First-principles data

Crystal  Symmetry  System  Method  Result
C1 N4 O1 Zr6  C2, no. 5  -  MACE-MPA-0 (machine-learned potential)  formation energy from the elements -1.78 eV per atom
PtSnTe  Pca21  (100) surface, 6.5 Å film  r2SCAN+SOC  work function φ 4.39 eV